r2SCAN run on MgZrAu4 in #65 finished: quadrupole coupling size (Zr) = 14.4 MHz, highest NQR line (Zr) = 4.02 MHz
r2SCAN+U run on NaCr(CO3)(SO4) in #4 finished: quadrupole coupling size (S) = 1.57 MHz, highest NQR line (S) = 0.786 MHz
r2SCAN run on RbZn4P3 in #123 finished: quadrupole coupling size (Zn) = 16.7 MHz, highest NQR line (Zn) = 4.77 MHz
r2SCAN+rVV10 run on C10H11NO3S in #2 finished: quadrupole coupling size (S) = 7.84 MHz, highest NQR line (S) = 4.00 MHz
r2SCAN run on SrIrGa in #129 finished: quadrupole coupling size (Ga) = 2.30 MHz, highest NQR line (Ga) = 1.15 MHz
r2SCAN run on Mg2Rh5AlB2 in #127 finished: quadrupole coupling size (Al) = 2.37 MHz, highest NQR line (Al) = 0.712 MHz, field gradient Vzz (B) = 0.30 ×10²¹ V/m², field gradient's asymmetry (B) = 0.14, quadrupole coupling size (B) = 0.294 MHz, highest NQR line (B) = 0.147 MHz
r2SCAN+rVV10 run on C7H6Cl3NO in #19 finished: quadrupole coupling size (N) = 2.49 MHz, highest NQR line (N) = 2.03 MHz
r2SCAN+rVV10 run on C8H5NOS2 in #33 finished: quadrupole coupling size (N) = 4.43 MHz, highest NQR line (N) = 3.57 MHz
r2SCAN run on MgHf2Rh2 in P4/mbm finished: quadrupole coupling size (Hf) = 1331 MHz, highest NQR line (Hf) = 276 MHz, field gradient Vzz (Rh) = 4.93 ×10²¹ V/m², field gradient's asymmetry (Rh) = 0.18
r2SCAN run on bismuth niobate in #88 finished: quadrupole coupling size (Nb) = 61.2 MHz, highest NQR line (Nb) = 10.2 MHz, field gradient Vzz (O) = -2.69 ×10²¹ V/m², field gradient's asymmetry (O) = 0.25, quadrupole coupling size (O) = 1.67 MHz, highest NQR line (O) = 0.494 MHz
r2SCAN run on KLiHg2F8 in #2 finished: quadrupole coupling size (Li) = 0.063 MHz, highest NQR line (Li) = 0.034 MHz
r2SCAN run on K2NaLaF6 in #14 finished: quadrupole coupling size (Na) = 0.522 MHz, highest NQR line (Na) = 0.296 MHz, field gradient Vzz (La) = 4.69 ×10²¹ V/m², field gradient's asymmetry (La) = 0.54, quadrupole coupling size (La) = 23.4 MHz, highest NQR line (La) = 4.86 MHz
r2SCAN run on Ag8Zn2In in #12 finished: quadrupole coupling size (In) = 62.6 MHz, highest NQR line (In) = 10.2 MHz
r2SCAN run on HoCoGa in #62 finished: quadrupole coupling size (Ga) = 20.5 MHz, highest NQR line (Ga) = 10.3 MHz
r2SCAN run on TiNbRh2 in #123 finished: quadrupole coupling size (Nb) = 16.9 MHz, highest NQR line (Nb) = 2.82 MHz, field gradient Vzz (Rh) = -1.93 ×10²¹ V/m², field gradient's asymmetry (Rh) = 0.00
r2SCAN run on Sr2MgZn4Sn3 in #115 finished: quadrupole coupling size (Mg) = 6.95 MHz, highest NQR line (Mg) = 2.09 MHz
r2SCAN+rVV10 run on C20H14F4I2N4O2 in P-1 finished: quadrupole coupling size (I) = 2173 MHz, highest NQR line (I) = 651 MHz
r2SCAN run on CaNi4Si2 in #136 finished: quadrupole coupling size (Ni) = 5.38 MHz, highest NQR line (Ni) = 3.05 MHz, field gradient Vzz (Si) = 2.49 ×10²¹ V/m², field gradient's asymmetry (Si) = 0.30
r2SCAN run on Ca2TaPt4Ga3 in P-4m2 finished: quadrupole coupling size (Ta) = 614 MHz, highest NQR line (Ta) = 132 MHz
r2SCAN+U run on MnGa2MoO6 in #15 finished: quadrupole coupling size (Ga) = 17.4 MHz, highest NQR line (Ga) = 9.17 MHz, field gradient Vzz (Mo) = 15.0 ×10²¹ V/m², field gradient's asymmetry (Mo) = 0.31, quadrupole coupling size (Mo) = 7.97 MHz, highest NQR line (Mo) = 2.35 MHz
r2SCAN run on Li3BaFeN3 in #148 finished: quadrupole coupling size (N) = 0.827 MHz, highest NQR line (N) = 0.662 MHz
r2SCAN+U run on Na2UNbO6 in #99 finished: quadrupole coupling size (Nb) = 69.0 MHz, highest NQR line (Nb) = 11.5 MHz
r2SCAN run on BaCaMnS3 in #62 finished: quadrupole coupling size (Ca) = 0.640 MHz, highest NQR line (Ca) = 0.136 MHz, field gradient Vzz (Mn) = -0.65 ×10²¹ V/m², field gradient's asymmetry (Mn) = 0.87, quadrupole coupling size (Mn) = 5.18 MHz, highest NQR line (Mn) = 1.40 MHz
r2SCAN+U run on InV2O5 in #63 finished: quadrupole coupling size (V) = 4.33 MHz, highest NQR line (V) = 0.867 MHz
r2SCAN run on CaTi2Pd9 in #123 finished: quadrupole coupling size (Ti) = 0.946 MHz, highest NQR line (Ti) = 0.203 MHz
r2SCAN run on Sr2Sb2O2Se3 in #12 finished: quadrupole coupling size (Sb) = 293 MHz, highest NQR line (Sb) = 87.7 MHz, field gradient Vzz (O) = 8.77 ×10²¹ V/m², field gradient's asymmetry (O) = 0.03, quadrupole coupling size (O) = 5.43 MHz, highest NQR line (O) = 1.63 MHz
r2SCAN run on Mg4Ir3Zn in I4/mmm finished: quadrupole coupling size (Zn) = 8.75 MHz, highest NQR line (Zn) = 2.62 MHz
r2SCAN+U run on Li2NiCoF6 in #146 finished: quadrupole coupling size (Co) = 94.6 MHz, highest NQR line (Co) = 20.3 MHz
r2SCAN run on Na4In3GaS8 in R-3m finished: quadrupole coupling size (Ga) = 1.88 MHz, highest NQR line (Ga) = 0.940 MHz
r2SCAN+U run on Ra3CoTa2O9 in #164 finished: quadrupole coupling size (Ta) = 224 MHz, highest NQR line (Ta) = 48.0 MHz
r2SCAN run on SrZnV2O7 in #14 finished: quadrupole coupling size (Zn) = 10.0 MHz, highest NQR line (Zn) = 2.76 MHz
r2SCAN run on La2MnNi3As4 in P-4m2 finished: quadrupole coupling size (Mn) = 2.69 MHz, highest NQR line (Mn) = 0.808 MHz